Calculated properties

r2SCAN+rVV10 predicts that La2SnBi5 [Cmmm] has a mean energy of the filled tin 5p states measured from the Fermi level of -2.51 eV, a number of 6s electrons per bismuth atom in filled states of 1.8, a mean energy of the filled bismuth 6s states measured from the Fermi level of -10.94 eV, a number of 6p electrons per bismuth atom in filled states of 3.2 and a mean energy of the filled bismuth 6p states measured from the Fermi level of -2.74 eV. r2SCAN+rVV10 gives RbBiSeS [R3m] a calculated bandgap of 1.55 eV. r²SCAN predicts that FeMn3Ta2 [R-3m, No. 166] has an average Bader volume per Ta atom of 15.4 Å^3, an average Bader volume per Mn atom of 12.5 Å^3 and an average Bader volume per Fe atom of 13.1 Å^3. r²SCAN predicts that Ra2Am(BO3)2 [C2/m] has a formation energy from the elements of -2.89 eV atom⁻¹. r2SCAN+rVV10 gives La2NpTe6Tl3 [C2/m, No. 12] a number of 6s electrons per thallium atom in filled states of 1.9, a centre of gravity of the occupied Tl 6s states with respect to the top of the valence band of -4.90 eV, a number of 6p electrons per thallium atom in filled states of 1.0, a number of 5d electrons per lanthanum atom in filled states of 1.8, a number of 4f electrons per lanthanum atom in filled states of 0.2 and a centre of gravity of the occupied La 4f states with respect to the top of the valence band of -1.47 eV. r²SCAN gives Sr2Pt4AlGe3 [P-4m2] a number of 5d electrons per platinum atom in filled states of 9.1, a mean energy of the filled platinum 5d states measured from the Fermi level of -3.73 eV, a number of 3p electrons per aluminum atom in filled states of 2.1, a mean energy of the filled aluminum 3p states measured from the Fermi level of -3.47 eV, a number of 4s electrons per germanium atom in filled states of 1.5 and a mean energy of the filled germanium 4s states measured from the Fermi level of -9.07 eV. r²SCAN predicts that Al2Ca6Mg5O36Si11 [P1, No. 1] has a shortest Si–O bond length of 1.59 Å, a shortest Al–O bond length of 1.74 Å, a shortest Mg–O bond length of 2.04 Å and a shortest Ca–O bond length of 2.31 Å. r²SCAN predicts that Hf2N2O [P21/m, No. 11] has an average volume per atom of 12.4 Å³ per atom.